{"formula": "wurtzite GaN", "sg": "P63mc", "case": "P on N's site next to interstitial Ga, net spin 0 μB at charge +3 and 1 μB at charge +2, in a metastable form at charge +3", "xc": "HISS", "remark": "one charge is never the lowest (negative U); such values missed their lab check", "vertical emission energy if radiative (electron capture at charge +3) [eV]": 1.04, "vertical photoionization energy (electron release from charge +2) [eV]": 2.84, "vertical emission energy if radiative (hole capture at charge +2) [eV]": 1.22, "vertical photoionization energy (hole release from charge +3) [eV]": 3.01}
{"formula": "ScAl", "sg": "Pm3̄m", "case": "free-standing (111) nanofilm (thickness 1.85 nm), 19 atomic layers, both faces Al-terminated", "xc": "r2SCAN", "density of states at the Fermi level [states/(eV atom)]": 0.440}
{"formula": "InMe3 adsorbed on AlN(0001), with OH on three in four of the top Al atoms and H2O on the rest", "case": "coverage 1.00 per nm², intact", "xc": "r2SCAN+rVV10", "remark": "the slab has an unscreened polarization field; the surface is metastable, as it has a lower form; a bond of the surface opens", "shortest bond from adsorbate In to surface O [Å]": 2.36, "largest change in In-C bond length on adsorption [Å]": 0.024}
{"formula": "decomposition of RuCl₄* to RuCl₃* + Cl* on Ru/Si-terminated RuSi(110) in the CsCl structure type, preloaded with 4.1 I/nm²", "case": "0.97 nm² cell", "xc": "RPBE//rev-vdW-DF2", "remark": "the saddle has no imaginary mode on a rigid slab; the layer rearranges into a higher form than its reference, and a lower one may exist", "energy of the transition state relative to the gas-phase reactant [eV]": 0.15, "energy of the transition state less that on the clean surface, both relative to the gas [eV]": 2.16}
{"formula": "amorphous indium gallium zinc oxide with an atomic ratio of In:Ga:Zn = 1:4:1", "case": "Ga atom (bonded to 4 O; 3.36 Å from the defect) at interstitial H (charge -1; as H on metal; nearest metals Ga at 1.7 Å, Zn at 1.9 Å, Ga at 2.5 Å, Ga at 2.6 Å and Ga at 3.2 Å)", "xc": "r2SCAN", "remark": "not checked against measurements; a learned potential made the glass; usually not the lowest form at this charge; without the cell's charged background, about 0.2 eV higher per unit of positive charge; with the core hole its sign may differ", "initial-state Ga 1s binding-energy shift (relative to its element's mean in the defect-free film) [eV]": -0.17, "initial-state Ga 1s binding-energy shift (relative to the same atom without the defect) [eV]": -0.13}
{"formula": "post-reaction complex of the ligand exchange In(CH₃)₃ + TiCl₄ → In(CH₃)₂Cl + Ti(CH₃)Cl₃ in the gas phase", "case": "singlet", "xc": "ωB97X-D3(BJ)", "Ti-C distance (bond that the reaction forms) [Å]": 2.04, "Ti-C Mayer bond order (bond that the reaction forms)": 1.21}
{"formula": "gallium dangling bond bonded to three N with Mg substituted for the gallium atom, near the interface of Si₃N₄ on the polar faces of GaN", "case": "0.6 Å into the GaN from interface 1, the Ga face, (0001), of GaN against Si3N4", "xc": "HSE06", "remark": "one site in one model; shallow levels aren't counted; the defect moves or rebonds away from this site", "stable charge with the Fermi level at the VBM of GaN [e]": 0.00, "stable charge with the Fermi level at the CBM of GaN [e]": -2}
{"formula": "SiO₂(101) (α-cristobalite, 4.9 single silanols/nm²)", "case": "band of the torsion of OH bonded to Si (one mode per cell) at the reacting site after the step O-H* + Hf(OEt)4 → O-Hf(OEt)3* + EtOH, 1.6 nm² cell", "xc": "r2SCAN+rVV10", "remark": "such values missed their lab check in r2SCAN+rVV10; the product may have lower forms", "harmonic wavenumber [cm-1]": 865, "harmonic wavenumber with D in place of H [cm-1]": 621}